Calculated properties

Q: What does r²SCAN+rVV10 give for the band of the Zr-N stretch of N bonded to two C and Zr (mixed with the rock of CH3 bonded to N; the higher in wavenumber of 2 such; one mode per cell) at the reacting site after the step O-SiMe3* + ZrCp(NMe2)3 → O-Zr(C5H5)(NMe2)2* + SiMe3(NMe2) (earlier: SiMe3(NMe2) binds at O-H and loses NMe2 as HNMe2) on α-cristobalite SiO₂(101) surface with 4.9 single silanol groups per nm² (cell area 1.6 nm²) (remark: not checked against measurements; the product may have lower forms)?
A: The I_IR per cell (E ⊥ surface) is 0.3 km/mol.